DFT results

1. methylated amorphous SiO2 (a model of SiOCH), with 2.8 Si-CH3 and 1.4 OH per nm², reaction Ru(tmm)(CO)3 → Ru(tmm)(CO)2* + CO (Ru(tmm)(CO)3 = tricarbonyl(trimethylenemethane)ruthenium) at a full inhibitor layer of butyltrihydroxysilane (bound by Si(nBu)(OH)3 → SiC4H11O3* + H*; 2.8 per nm²), 1.45 nm² cell: ωB97M-V//r2SCAN+rVV10 (remark: not checked against measurements; a surface atom is drawn up, over an unknown barrier; one patch of a glass that a learned potential made; the slab may have a lower form) final-state energy with products adsorbed, relative to reactants at infinite separation 0.88 eV, ΔE<sub>r</sub> for non-interacting reactants going to non-interacting products 0.89 eV
2. Si(111) covered by 1 ML H (one per top Si atom), etch step (*Si)SiF3 → *SiF + SiF2(g) (SiF2 leaving; once the site has reacted with 2 HF), lateral cell area of 1.15 nm²: HSE06-D3(BJ)//r2SCAN+rVV10 with a ωB97M-V cluster correction (remark: r2SCAN+rVV10 missed its lab check on desorption) ΔE to the separated products 1.85 eV, ΔE<sub>des</sub> of the gaseous product 0.44 eV
3. otherwise Cl-passivated Si(001)-2×1 surface with rebonded SB steps, reaction CH3* + H* → CH4(g) (recombinative desorption) at two neighbouring rebonded atoms at a step's foot (Ge-CH3 and Ge-H), 4.73 nm² slab cell: rev-vdW-DF2//r2SCAN+rVV10 (remark: not checked against measurements; a state with two lone dangling bonds may have a lower, spin-polarized form) E<sub>rxn</sub> to fully separated products 1.28 eV, surface reaction energy excluding product desorption 0.94 eV, energy of desorption of the gaseous product 0.34 eV
4. CH<sub>3</sub>N(CH<sub>3</sub>)CH<sub>2</sub>CN(CH<sub>3</sub>)CH<sub>3</sub>* dissociation to CH<sub>3</sub>N(CH<sub>2</sub>)CH<sub>2</sub>CN(CH<sub>3</sub>)CH<sub>3</sub>* + H* at the (111) surface of nickel: optB88-vdW//rev-vdW-DF2 (remark: not checked against measurements) reaction energy E<sub>rxn</sub>, non-interacting separate adsorbates -0.04 eV
5. decomposition of surface-bound CCCHCO to surface-bound CHCC and CO on silicon-terminated CoSi<sub>2</sub>(111): r2SCAN+rVV10//rev-vdW-DF2 (remark: not checked against measurements) reaction energy E<sub>rxn</sub>, non-interacting separate adsorbates -0.44 eV
6. reaction Ni(CH3N(CH3)CH2CHN(CH3)CH3)Cl2* → NiCl2* + CH3N(CH3)CH2CHN(CH3)CH3* on Ni-terminated δ-Ni2Si(100) (axes b < a < c): RPBE//rev-vdW-DF2 (remark: this method puts whole depositions too far uphill) reaction energy E<sub>rxn</sub>, non-interacting separate adsorbates -0.65 eV
7. W(110) (clean surface), reaction Hhfac → C5HF6O2* + H* (by C-H scission; Hhfac = hexafluoroacetylacetone (enol)), lateral cell area: 1.13 nm²: rev-vdW-DF2//r2SCAN+rVV10 (remark: not checked against measurements) final-state energy with products adsorbed, relative to reactants at infinite separation -3.53 eV
8. the reaction N2* → 2 N* on Si-terminated NiSi2(111): RPBE//rev-vdW-DF2 (remark: not checked against measurements) reaction energy E<sub>rxn</sub>, non-interacting separate adsorbates 1.70 eV
9. the reaction HCl* → Cl* + H* on Si-terminated tetragonal MoSi2(112) precovered with 14.5 O per nm², 1.24 nm² cell: optB88-vdW//rev-vdW-DF2 (remark: not checked against measurements; the surface itself rearranges; the layer rearranges into a higher form than its reference, and a lower one may exist; the layer has a lower arrangement that the search missed; may include a further rebuilding of the surface) reaction energy E<sub>rxn</sub>, non-interacting separate adsorbates -1.56 eV
10. a-Al<sub>2</sub>O<sub>3</sub> with a surface OH coverage of 7.2 per nm², reaction [C4H12NSi]* + Mo(cht)(CO)3 → [C4H12NSi]Mo(cht)(CO)2* + CO (Mo(cht)(CO)3 = tricarbonyl(cycloheptatriene)molybdenum) at a full inhibitor layer of bis(dimethylamino)dimethylsilane (bound by SiMe2(NMe2)2 + H* → SiC4H12N* + C2H7N; 1.8 per nm²), lateral cell area: 1.11 nm²: rev-vdW-DF2//r2SCAN+rVV10 (remark: not checked against measurements; one patch of a glass that a learned potential made; the slab has a lower form) final-state energy with products adsorbed, relative to reactants at infinite separation 1.01 eV, ΔE<sub>r</sub> for non-interacting reactants going to non-interacting products 1.20 eV
11. the reaction CH2CH(C)O* + O* → CHCH(C)O* + OH* on Rh(211): optB88-vdW//rev-vdW-DF2 (remark: not checked against measurements) reaction energy E<sub>rxn</sub>, non-interacting separate adsorbates 0.14 eV
12. a-Y<sub>2</sub>Si<sub>2</sub>O<sub>7</sub>, reaction Si-O + H2O → Si-OH + H-O of one molecule with one Si-O bond, on average for 3 bonds taken as representative: r2SCAN+rVV10 (remark: this method missed its lab check on reaction energies; a learned potential made the glass; the search is unsure in glasses with a metal; many such bonds gave no path; at some sites the attacked bond doesn't fully break) energy change on reaction, starting from the free gas and the gas-free glass (negative when favoured) 0.65 eV
13. β-Si3N4(0001) with 6.0 OH and 6.0 NH per nm², carrying the product of Ru(dmbd)(CO)3 → Ru(dmbd)(CO)2* + CO, reaction Ru(dmbd)(CO)2* + H2 → Ru(dmbd)(CO)2(H2) (which leaves the surface), 1.50 nm² cell: HSE06-D3(BJ)//r2SCAN+rVV10 (remark: not checked against measurements; the slab has a lower form) final-state energy with products adsorbed, relative to reactants at infinite separation -0.31 eV, ΔE<sub>r</sub> for non-interacting reactants going to non-interacting products 0.28 eV, energy required to desorb the gaseous product 0.60 eV
14. decomposition of adsorbed CH<sub>3</sub>C to adsorbed CH<sub>3</sub> and adsorbed atomic carbon on the Cu(111) surface: r2SCAN+rVV10//rev-vdW-DF2 (remark: not checked against measurements) reaction energy E<sub>rxn</sub>, non-interacting separate adsorbates 1.64 eV
15. Ru(OH)F<sub>4</sub>* dissociation to RuOF<sub>4</sub>* + H* at the (0001) surface of ruthenium: RPBE//rev-vdW-DF2 (remark: this method puts whole depositions too far uphill) reaction energy E<sub>rxn</sub>, non-interacting separate adsorbates -0.04 eV
16. organosilicate glass (SiCOH) with 25% of its bridges as Si-CH<sub>2</sub>-Si (Si<sub>32</sub>C<sub>16</sub>O<sub>48</sub>H<sub>32</sub> model), reaction Si-C + NH3 → Si-NH2 + H-C of one molecule with one Si-C bond, site selected as typical, Si–C distance 1.85 Å, first shell of 2 O and 2 C for the attacked Si, 2 H and 2 Si for the leaving C, Si–C–neighbor angles 110°, 110°, 111°: PBE0-D3(BJ) on r2SCAN+rVV10 geometries (remark: the same calculation in r2SCAN+rVV10 missed its lab check on reaction energies; the glass is a bond-switching model) energy change on reaction, starting from the free gas and the gas-free glass (negative when favoured) 0.17 eV